We ran transition-state theory on HSE06-D3(BJ)//r²SCAN+rVV10 on the reaction Ru(EtCp)2 → Ru(EtCp)* + EtCp* (Ru(EtCp)2 = bis(ethylcyclopentadienyl)ruthenium) on amorphous Al₂O₃ with no terminating surface groups (1.11 nm² surface unit cell, gas-phase pressure of 10 Pa) (remark: r2SCAN+rVV10 missed its lab check on sticking probabilities; one patch of a glass that a learned potential made; the saddle covers only part of the step) and found that its log10 kr (reverse reaction, kr in s⁻¹) at 250 °C is 8.7. We ran HSE06 on an aluminum–hydrogen defect pair (Al_Ti–Hᵢ) in anatase TiO₂ (I4₁/amd) (global-minimum configuration found for each charge state) (remark: not checked against measurements) and found that its relaxation volume in charge state 0 is -1.5 Å³, its dE_f/dε for biaxial strain in the (001) plane, tension positive, q = 0 is -9 meV/%, its rate of change of the formation energy with uniaxial-stress tensile strain along [100], q = 0, lowest value over orientations is -11 meV/% and its dE_f/dε for uniaxial stress ∥ [100] (ε > 0 in tension, q = 0, max. over orientations) is 3 meV/%. When amorphous gallium zinc oxide (1:2 Ga:Zn) with one O replaced by N (oxygen position formerly bound to gallium (1.87 Å) and zinc (1.99, 2.20, 2.21 Å), electron chemical potential at the CBM, atomic references ½N₂ and ½O₂) is calculated with r2SCAN (remark: a learned potential made the glass; not checked against measurements, and a related check on crystals missed; one site in one model), the formation energy in charge state -1 is 3.39 eV. When a hafnium monovacancy (V_Hf) in polar orthorhombic HfO₂ (Pca2₁) (charge -1, spin 1/2, about C1 symmetry, nucleus: Hf with 7 O at 2.05 to 2.31 Å, 4.16 Å from the atom with the most spin) is calculated with DD-PBE0 on HSE06 geometries (remark: the state is in doubt; the electron may be partly the host's own; the isotropic part lacks core polarization), the ¹⁷⁷Hf Fermi contact hyperfine interaction is 0.97 MHz and the ¹⁷⁷Hf anisotropic hyperfine parameter b (A∥ = a + 2b) is 0.18 MHz. When a rutile cell of 8 TiO₂ formula units in which 1 Y and 1 V occupy Ti sites (most stable configuration found, cell and ions fully relaxed, Cm symmetry, ideal rutile axes (a ≤ b)) is calculated with PBEsol (remark: not checked against measurements; functionals give different forms of the rutile cell; undoped rutile TiO2 comes out much too soft; includes local shifts around the defects), the mean polar off-centring of titanium along the a axis is 0.003 Å, the average b-axis polar displacement of titanium atoms is 0.003 Å and the average polar displacement of Ti along c is 0.001 Å. We ran HSE06+D3(BJ)//r²SCAN+rVV10 on a 6-atom Mn cluster on monolayer WS2 (lowest form found, unreacted with the surface) (remark: the same calculation in r2SCAN+rVV10 missed its lab check; the flat form isn't level) and found that its per-atom dissociation energy of the supported cluster into isolated adatoms is 0.90 eV and its energy released per atom on forming the adsorbed cluster from free gas-phase atoms (positive if exothermic) is 1.34 eV. We ran PBE0-D3(BJ) on the gas-phase reaction SnMe3(O2CH) → SnHMe3 + CO2 and found that its magnitude of the imaginary frequency at the transition state is 342 cm⁻¹, its breaking C-H bond length in the transition state is 1.321 Å, its breaking Sn-O bond length in the transition state is 2.502 Å and its forming Sn-H bond length in the transition state is 1.961 Å. When the gas-phase reaction Cu(EtCp) → Cu + EtCp is calculated with a collision-limit estimate on r²SCAN-D4//PBE0-D3(BJ) (remark: not checked against measurements), the upper bound on log10(k∞/s⁻¹) at 200 °C is -6.0, the upper bound on log10(k∞/s⁻¹) at 300 °C is -2.1 and the upper bound on log10(k∞/s⁻¹) at 400 °C is 0.7. We ran r2SCAN on Hf-substituted wurtzite Al₀.₇₅Sc₀.₂₅N (cation-site fraction 6.25%) with compensating cation vacancies (cation-site fraction 2.08%) (unstressed, one Al₃₂Sc₁₂Hf₃N₄₈ SQS, +P to −P along the lowest unconstrained path located, 48 f.u. switched) (remark: not checked against measurements) and found that its activation barrier for ferroelectric switching is 52.9 meV per formula unit. We ran ωB97M-V//r²SCAN+rVV10 on the reaction SiH2Cl2(g) → SiH2Cl* + Cl* (dissociative adsorption) at the two atoms of one dimer (bare Si and bare Si) on H-covered silicon (001) surface with 2×1 periodicity, apart from the reaction site, containing one subsurface Ge atom just under the reaction site (slab model with a 2.36 nm² lateral cell) (remark: not checked against measurements) and found that its reactant adsorption energy (negative if bound) is -0.54 eV and its energy change on going from the separated reactants to the product is -2.51 eV. We ran transition-state theory on HSE06-D3(BJ)//r²SCAN+rVV10 on the reaction Si-H* + RuCp2 → Si-Ru(C5H5)* + CpH (RuCp2 = bis(cyclopentadienyl)ruthenium) on Si(100)-(2×1) with H-Si-Si-H surface dimers (one H per dimer atom) (1.18 nm² surface unit cell, gas-phase pressure of 10 Pa) (remark: r2SCAN+rVV10 missed its lab check on sticking probabilities) and found that its log10 of net reaction events per site per second at 150 °C, disregarding competing reactions is -15.2, its log10 of net reaction events per site per second at 250 °C, disregarding competing reactions is -11.5, its log10 of net reaction events per site per second at 350 °C, disregarding competing reactions is -9.4 and its log10 of net reaction events per site per second at 450 °C, disregarding competing reactions is -7.9. When the aqueous cleavage of the Ge-Sn bond of Ge(OH)3-SnH3 (a cluster model of GeSn) by F⁻ (3 further explicit waters, etchant at 1 mol/L, associative path) is calculated with PBE0-D3(BJ)/SMD//B3LYP-D4 (remark: this method missed its lab check), the ΔG‡ at 25 °C (maximum rise in G from the reactants or any prior minimum) is 109.4 kJ mol⁻¹ and the log10 of the reaction rate per bond in 1/s from the Eyring equation at 25 °C with 1 M etchant is -6.4. When Si on Ga's site next to a vacancy of Ga in zinc-blende GaAs (F-43m) (charge -2, atom: As with 3 Ga at 2.42 Å, 2.2 Å from the defect) is calculated with PBEsol ΔSCF on r²SCAN geometries (remark: such values missed their lab check; one k-point can split like atoms by about 0.3 eV), the As 3d core-level shift relative to the perfect crystal is -1.05 eV. We ran HSE06 at r²SCAN's lattice on a boron–copper defect pair (B_Si–Cuᵢ) in α-quartz SiO₂ (P3₂21) (C1-symmetric defect with net charge +1) and found that its average B–O bond length over 2 bonds to the defect B is 1.399 Å. We ran r²SCAN on HSE06 geometries on nitrogen on the oxygen site (N_O) in bixbyite In₂O₃ (charge 0, spin 1/2, about C1 symmetry, nucleus: In with 5 O at 2.10 to 2.21 Å and 1 N at 2.48 Å, 2.48 Å from the atom with the most spin) (remark: the isotropic part lacks core polarization) and found that its A_iso(¹¹⁵In) is -228 MHz and its axial component of the ¹¹⁵In hyperfine tensor, (A∥ − a_iso)/2 is 14.6 MHz. We ran r2SCAN on tin-doped monoclinic HfO₂, S.G. P21/c, 3.12% cation-site doping, 3.12% of O sites vacant and uncompensated (σ = 0, single SQS configuration, Hf₃₁SnO₆₂) (remark: not checked against measurements) and found that its shortest lattice parameter of the pseudocubic cell is 5.113 Å, its intermediate pseudocubic lattice constant is 5.163 Å and its longest edge of the pseudocubic cell is 5.312 Å. We ran r2SCAN on an O atom (bonded to 2 In and 2 Ga; 3.27 Å from the defect) at an O vacancy (charge 0; the missing O was bonded to 1 In, 2 Ga and 1 Zn; nearest metals In at 1.4 Å, Ga at 1.8 Å, Zn at 2.5 Å, Ga at 2.5 Å and Ga at 3.5 Å) in a-InGaZnO (In:Ga:Zn = 1:2:1) (remark: not checked against measurements; a learned potential made the glass; with the core hole its sign may differ) and found that its initial-state O 1s core-level binding energy shift relative to the O average in the defect-free film is 0.42 eV and its O 1s binding energy shift in the initial-state approximation, relative to the same atom without the defect is 0.24 eV. We ran optB88-vdW//rev-vdW-DF2 on the reaction Ru(cod)(CO)3* + O* → Ru(cyclo[CCH2CH2CHCHCH2CH2CH])(CO)3* + OH* on Ru(0001) (cod: 1,5-cyclooctadiene) (remark: the same calculation in rev-vdW-DF2 missed its lab check; a ligand is bound by another atom than usual; only an estimate, as no saddle converged) and found that its activation energy Ea (reference: reactants adsorbed separately) is 2.03 eV. We ran PBE0-D3(BJ)//ωB97X-D3(BJ) on electron-impact ion-pair formation from gas-phase BiOCl giving BiO⁺ and Cl⁻ (remark: not checked against measurements) and found that its thermochemical threshold Eth(0 K) is 7.67 eV. We ran transition-state theory on r²SCAN+rVV10 on 1,3-diisopropylimidazol-2-ylidene adsorbed on NH₂/NH-terminated amorphous Si₃N₄ (4.3 NH₂/nm², 4.3 NH/nm²) (2.33 nm² surface unit cell, gas-phase pressure of 10 Pa) (remark: not checked against measurements; one patch of a glass that a learned potential made; the slab has a lower form) and found that its log10 θeq of the intact molecule at 250 °C, neglecting reactions is -3.9. When GaAs (F-43m) at 6.25% Si occupancy of the As site (1.4×10²¹ Si atoms per cm³) (neutral dopants arranged periodically, fixed undoped r2SCAN cell, without spin-orbit interaction) is calculated with r2SCAN (remark: the same calculation in HSE06 missed its lab check), the increase in the optical absorption threshold energy is 0.638 eV, the optical (conductivity) effective mass of holes is 0.427 m0 and the bare plasma frequency ωp is 2.11 eV. When the gas-phase dissociation CuCl(vtms)⁻ → CuCl⁻ + SiMe3(vinyl) (vtms: vinyltrimethylsilane) is calculated with ωB97M-V//ωB97X-D3(BJ) (remark: not checked against measurements), the dissociation energy D_0 is 1.20 eV. When the reaction of H₃PO₄ with GeH₂(SiH₃)–OH (model compound for SiGe) that cleaves the Ge–O linkage in aqueous solution (with 3 extra explicit water molecules and 1 M etchant, via an associative route) is calculated with ωB97M-V/C-PCM//B3LYP-D4 (remark: this method missed its lab check; the change with temperature is unreliable), the log10 of the reaction rate per bond in 1/s from the Eyring equation at 80 °C with 1 M etchant is 3.8 and the log10 of the reaction rate per bond in 1/s from the Eyring equation at 160 °C with 1 M etchant is 3.8. We ran r2SCAN on a Zn atom (neighbours O at 1.88, 1.97 and 2.04 Å; nearest metal Zn at 2.82 Å; 2.09 Å from the defect) at an O vacancy (charge +1; the missing O was bonded to 1 In, 1 Ga and 2 Zn; nearest metals Zn at 2.1 Å, Zn at 2.1 Å, In at 2.5 Å, Ga at 2.9 Å and Ga at 3.2 Å) in a-InGaZnO (In:Ga:Zn = 3:1:2) (remark: not checked against measurements; a learned potential made the glass; it may ionize in a larger cell; the isotropic part lacks core polarization; this form is never the stable one in HSE06) and found that its A_iso(⁶⁷Zn) is 161 MHz, its ⁶⁷Zn HFC tensor principal value of least magnitude is 154 MHz, its intermediate-magnitude ⁶⁷Zn A-tensor principal component is 155 MHz and its zinc-67 principal hyperfine parameter A of largest magnitude is 174 MHz. We ran r2SCAN on B on Mg's site in MgO (Fm-3m) (charge +1, atom: Mg with 6 O at 2.00 to 2.17 Å and 1 B at 2.44 Å, 2.4 Å from the defect) and found that its ground-state Bader charge of Mg is 1.66 e and its Bader charge difference Δq of Mg (defective minus pristine crystal) is -0.01 e. When gaseous BH2(tBu) (name: (tert-butyl)borane) is calculated with ωB97M-V without VV10//ωB97X-D3(BJ) (remark: not checked against measurements), the mean electronic polarisability at zero frequency is 9.92 Å³. We ran DD-PBE0 + transition-state theory with r²SCAN prefactors on V_O containing one H in amorphous In_5Ga_1Zn_3O_x (per-site values, averaged) (remark: a learned potential made the glass; not checked against measurements; in r2SCAN it would probably ionise first at some sites) and found that its lg(k/s⁻¹) at 100 °C of the lowest-barrier reaction turning metal-bound H into hydroxyl, q = +1 is -3.4, its lg(k/s⁻¹) at 250 °C of the lowest-barrier reaction turning metal-bound H into hydroxyl, q = +1 is 1.3 and its lg(k/s⁻¹) at 400 °C of the lowest-barrier reaction turning metal-bound H into hydroxyl, q = +1 is 4.0. We ran rev-vdW-DF2//r²SCAN+rVV10 on the reaction pyridine → C5H4N* + H* (by C-H scission) on Cu (111), bare (0.88 nm² of surface per supercell) (remark: not checked against measurements) and found that its E(adsorbed products) − E(separated reactants) is -0.35 eV. We ran r2SCAN on an In atom (with a share of the trapped electrons; neighbours O at 2.18, 2.22, 2.34, 2.35 and 2.51 Å; nearest metal Ga at 3.11 Å; 2.2 Å from the defect) at an O vacancy holding one H (charge -1; as H on metal; the missing O was bonded to 1 In and 2 Ga; nearest metals Ga at 1.9 Å, Ga at 2.0 Å, In at 2.2 Å, In at 3.1 Å and Ga at 3.2 Å) in amorphous In-Ga mixed oxide with a molar In-to-Ga ratio of 1:1 (remark: such values missed their lab check, which had only other elements; a learned potential made the glass; it may ionize in a larger cell; metals trap two of the electrons, and in HSE06 such forms are almost never as stable as charge +1) and found that its C_Q(¹¹⁵In) is -184 MHz and its quadrupole asymmetry parameter η is 0.23. When scission of SiClI₂* into SiI₂* and Cl* on the (011) face of IrSi terminated by Si (axes b < a < c) is calculated with optB88-vdW//rev-vdW-DF2 (remark: the same calculation in rev-vdW-DF2 missed its lab check; the saddle has no imaginary mode on a rigid slab), the activation barrier relative to the adsorbed reactant is 0.13 eV. When gaseous Mo(CO)4(OH2) (name: aquatetracarbonylmolybdenum) is calculated with binary-encounter-Bethe (BEB) theory on Hartree-Fock orbitals with an ωB97M-V threshold (remark: not checked against measurements; Hartree-Fock's electronic state may differ from DFT's), the Maxwell-averaged electron ionisation rate coefficient ⟨σv⟩ at Te = 2 eV is 1.1e-15 m³/s, the Maxwell-averaged electron ionisation rate coefficient ⟨σv⟩ at Te = 3 eV is 5.7e-15 m³/s, the Maxwell-averaged electron ionisation rate coefficient ⟨σv⟩ at Te = 5 eV is 2.8e-14 m³/s and the Maxwell-averaged electron ionisation rate coefficient ⟨σv⟩ at Te = 10 eV is 1.2e-13 m³/s. We ran BEEF-vdW on rescaled rev-vdW-DF2 geometries on B in place of one Si atom 0.3 Å below the Si-terminated C49-TiSi2(021) surface (axes a < c < b, B relaxes off the site) (remark: the same calculation in rev-vdW-DF2 missed its lab check on pure metals; the real surface would probably be partly covered by its own adatoms) and found that its substitution energy of B for Si (B referenced to gas-phase BH₃ minus 3/2 H₂, Si to solid Si) is 0.29 eV and its energy of segregation from the corresponding site 5.1 Å deep to this site (negative if favorable) is -0.14 eV.